First-principles data

Formula	System	Method	Remark	ΔE_overall per atom removed [eV]
fluorinated m-HfO2(-111), F areal density 18.3 × 10¹⁴ cm⁻²	reaction Hf* + 4 F* + 4 C2H6(g) → Hf vacancy + Hf(C2H5)4(g) + 4 HF(g) at a top Hf atom (originally bonded to 6 F; already out on the surface, 6.3 Å from its lattice site), reconstructed surface, 1.31 nm² cell	ωB97M-V//r2SCAN+rVV10	r2SCAN+rVV10 missed its lab check on which materials etch; the surface has many rebuilt forms, and lower ones may exist; the surface is metastable, as it has a lower form	12.54
(11-20) face of alpha-AlF3	reaction Al* + 3 F* + 3 HNMe2(g) → Al vacancy + Al(NMe2)3(g) + 3 HF(g) at a top Al atom (originally bonded to 5 F), simulation cell with a 1.39 nm² cross-section parallel to the surface	RPBE//r2SCAN+rVV10	r2SCAN+rVV10 missed its lab check on which materials etch	5.63
GaF3(01-12) (5-fold-coordinated site)	reaction Ga* + 3 F* + 2 NMe3(g) → Ga vacancy + GaF3(NMe3)2(g) at a top Ga atom (originally bonded to 5 F), simulation cell with a 2.01 nm² cross-section parallel to the surface	rev-vdW-DF2//r2SCAN+rVV10	not checked against measurements	0.97